Computed values

[rev-vdW-DF2] Ba₂(NO₃)(OH)₃ (P6̄2m): magnetic moment = 0.00 μB/atom
[PBEsol+DMFT at 600 K] mullite-type YMn₂O₅: magnetic ions' share of the states at the poorer edge of the gap by DMFT, taken as 0 if there is no gap or a wide band sets it = 28 %
[r2SCAN+U] Mg₄V₂O₉ (P3̄c1): bulk modulus = 169 GPa
[r2SCAN+rVV10] Zr₅As₂Te₄ (R3̄m): volume = 24.4 Å³/atom